{"formula": "CuSiO3", "sg": "Pmma", "case": "Sc substituting for Cu, 12.5% Sc", "xc": "rVV10", "remark": "not the ground state", "total spin moment per cell [Bohr magnetons]": 6, "maximum local spin moment [Bohr magnetons]": 0.634}